Simulation summary

DFT-r2SCAN predicts that Ga2Cu2Zr [I4/mmm] has an electric field gradient (EFG) V_zz at zirconium nuclei of 4.65 ×10²¹ V/m², a η_Q(Zr) of 0.00, a magnitude of e²qQ/h at the Zr site of 19.8 MHz, a highest Zr NQR frequency of 5.94 MHz, an electric field gradient (EFG) V_zz at copper nuclei of -0.08 ×10²¹ V/m² and a η_Q(Cu) of 0.00. r²SCAN+rVV10 predicts that Bi2CaSb [P4/mmm] has an electric field gradient (EFG) V_zz at calcium nuclei of 0.68 ×10²¹ V/m², a η_Q(Ca) of 0.00, a magnitude of e²qQ/h at the Ca site of 0.666 MHz, a highest Ca NQR frequency of 0.143 MHz, an electric field gradient (EFG) V_zz at bismuth nuclei of 40.9 ×10²¹ V/m² and a η_Q(Bi) of 0.22. DFT-r2SCAN gives Pb2Rb2CsF7 [C2/m] an electric field gradient (EFG) V_zz at cesium nuclei of -5.93 ×10²¹ V/m², a η_Q(Cs) of 0.79, a magnitude of e²qQ/h at the Cs site of 0.491 MHz, a highest Cs NQR frequency of 0.098 MHz, an electric field gradient (EFG) V_zz at rubidium nuclei of -5.26 ×10²¹ V/m² and a η_Q(Rb) of 0.53. DFT-r2SCAN predicts that Ba3Pt2Zn [Pnma] has an electric field gradient (EFG) V_zz at zinc nuclei of 6.63 ×10²¹ V/m², a η_Q(Zn) of 0.35, a magnitude of e²qQ/h at the Zn site of 19.5 MHz and a highest Zn NQR frequency of 5.73 MHz. r²SCAN+rVV10 gives C21H15NS [P-1] an electric field gradient (EFG) V_zz at nitrogen nuclei of -7.19 ×10²¹ V/m², a η_Q(N) of 0.39, a magnitude of e²qQ/h at the N site of 3.55 MHz, a highest N NQR frequency of 3.01 MHz, an electric field gradient (EFG) V_zz at sulfur nuclei of 17.6 ×10²¹ V/m² and a η_Q(S) of 0.91. r²SCAN+rVV10 predicts that Ba4NbAs4 [P42/nmc] has an electric field gradient (EFG) V_zz at barium nuclei of 3.22 ×10²¹ V/m², a η_Q(Ba) of 0.13, a magnitude of e²qQ/h at the Ba site of 18.4 MHz, a highest Ba NQR frequency of 9.22 MHz, an electric field gradient (EFG) V_zz at niobium nuclei of 0.88 ×10²¹ V/m² and a η_Q(Nb) of 0.00. DFT-r2SCAN predicts that Hf3Ni [Cmcm] has an electric field gradient (EFG) V_zz at nickel nuclei of 6.33 ×10²¹ V/m², a η_Q(Ni) of 0.19, a magnitude of e²qQ/h at the Ni site of 24.8 MHz and a highest Ni NQR frequency of 12.5 MHz. DFT-r2SCAN gives Sc3TiPt12 [P4/mmm] an electric field gradient (EFG) V_zz at titanium nuclei of -0.50 ×10²¹ V/m², a η_Q(Ti) of 0.00, a magnitude of e²qQ/h at the Ti site of 2.98 MHz and a highest Ti NQR frequency of 0.640 MHz.